DFT results

rVV10 run on TaNb5C3Te6 (No. 8) finished: lowest optical phonon at the zone centre (negative if imaginary) = 73.92 cm⁻¹
PBEsol+DMFT run on Ti3TaC2N2 (R-3m), +2.25% biaxial strain in the (10-10) plane finished: largest lasting moment of a d shell in the paramagnet = 0.111 μB, largest instantaneous moment of a d shell = 1.482 μB, mass enhancement of the quasiparticles = 1.130
PBEsol+SOC run on RbErS2 (R-3m), at 6 GPa finished: largest spin moment on one atom = 2.633 μB, largest orbital moment on one atom, in size = 4.078 μB
DFT (r2SCAN) run on DyCoAl2 (No. 63) finished: net moment = 1.3 μB per atom
HSE06+BSE run on YF3 (P63/mmc) finished: binding energy of the lowest direct exciton = 1.541 eV, energy of the lowest bright exciton = 8.431 eV, refractive index at 589 nm with excitons = 1.714 [measured: YF3 (Pnma): refractive index 1.46 (at 2500 nm)]
CHGNet 0.3.0 (machine-learned potential) run on Ta4N5 (I4/m), -1.5% uniaxial strain along [100] finished: volume = 11 Å³ per atom
r2SCAN+rVV10 run on Sn4H8N2S2 (No. 15), +2% biaxial strain in the (001) plane finished: calculated smallest direct gap = 2.028 eV
mBEEF run on Mo3IrPtAl3 (R3) finished: density of states within about 0.4 eV of the Fermi level = 0.785 states/eV per atom
PET-OMat-S (machine-learned potential) run on Co2Pb3 (No. 164) finished: lowest optical phonon at the zone centre (negative if imaginary) = 56.68 cm⁻¹
MS-B86bl run on CsBaAs (No. 189) finished: volume = 41 Å³ per atom
SevenNet-0 (machine-learned potential) run on CoAl5 (No. 189) finished: lowest optical phonon at the zone centre (negative if imaginary) = 132.2 cm⁻¹
DFT-PBEsol run on LaNiNb2O7Br (No. 123) finished: energy of formation = -2.5 eV per atom
DFT (r2SCAN) run on Ni3Ag5 (No. 65), spins ferromagnetic (remark: doubtful) finished: net moment = 0.1 μB per atom
DFT (r2SCAN) run on Au9InSn2 (No. 187), +1.5% biaxial strain in the (0001) plane finished: volume = 21 Å³ per atom
r2SCAN+rVV10 run on Y2O (No. 164) finished: density of states within about 0.2 eV of the Fermi level = 0.985 states/eV per atom, mean Fermi velocity = 2.946 10⁵ m/s
PBEsol+DMFT run on HfFe2Pd9 (P4/mmm), +1% biaxial strain in the (110) plane finished: largest lasting moment of a d shell in the paramagnet = 3.026 μB, largest instantaneous moment of a d shell = 3.131 μB